First-principles data

Crystal; Space group; System; Functional; Remark; Result
triclinic C28H12F4N4O2S2; P-1, no. 2; at 4 GPa; rVV10; -; lowest optical phonon at the zone centre (negative if imaginary) 59.44 cm⁻¹
CNb2Sb MAX phase; -; -; GGA-PBEsol; -; lowest optical phonon at the zone centre (negative if imaginary) 85.17 cm⁻¹
monoclinic Nb2NiTa8; C2/m, no. 12; -; PET-OMat-S (machine-learned potential); -; lowest optical phonon at the zone centre (negative if imaginary) 73.14 cm⁻¹
SrMgCdSi2; P42/mmc; -; GGA-PBEsol; -; lowest optical phonon at the zone centre (negative if imaginary) 62.33 cm⁻¹
trigonal Ga6SSe5; P3m1, no. 156; -; rev-vdW-DF2; -; lowest optical phonon at the zone centre (negative if imaginary) 13.18 cm⁻¹
monoclinic Al3S4; C2/m, no. 12; -; MACE-MPA-0 (machine-learned potential); -; lowest optical phonon at the zone centre (negative if imaginary) 126.1 cm⁻¹
cubic AlNi4W; F-43m, no. 216; -; r²SCAN; doubtful; lowest optical phonon at the zone centre (negative if imaginary) -64.88 cm⁻¹
CuAu5Ga2Bi2; P3m1; -; PET-OMat-S (machine-learned potential); -; lowest optical phonon at the zone centre (negative if imaginary) 10.92 cm⁻¹
orthorhombic MgSeTe2Zn2; Immm, no. 71; -; r²SCAN; -; lowest optical phonon at the zone centre (negative if imaginary) -55.92 cm⁻¹
tetragonal In2Mg; I4/mmm, no. 139; +4.5% uniaxial strain along [110], other dimensions held; vdW-DF-cx; -; lowest optical phonon at the zone centre (negative if imaginary) 40.92 cm⁻¹
rhombohedral CoNiSi2Ta2; R-3m, no. 166; -; GGA-PBEsol; -; lowest optical phonon at the zone centre (negative if imaginary) 121.6 cm⁻¹
monoclinic AlGaIn4P6; Cm, no. 8; -; PET-MAD-S 1.6 (machine-learned potential); -; lowest optical phonon at the zone centre (negative if imaginary) 55.55 cm⁻¹
trigonal Ga2S2Se3Zn2; P-3m1, no. 164; -; rev-vdW-DF2; -; lowest optical phonon at the zone centre (negative if imaginary) -62.63 cm⁻¹
tetragonal Br2Cl4Rb2S; I4/mmm, no. 139; -; GGA-PBEsol; -; "lowest optical phonon at the zone centre (negative if imaginary) 32.20 cm⁻¹; mean electronic relative permittivity 4.173; long-wavelength refractive index (mean over directions) 2.043; birefringence (extraordinary less ordinary index) 0.161"
tetragonal PdY3Zn2; P4/mmm, no. 123; -; PET-OMat-S (machine-learned potential); -; lowest optical phonon at the zone centre (negative if imaginary) 66.33 cm⁻¹
C7H8O2Te; P-1; at 1 GPa; rVV10; -; lowest optical phonon at the zone centre (negative if imaginary) 35.11 cm⁻¹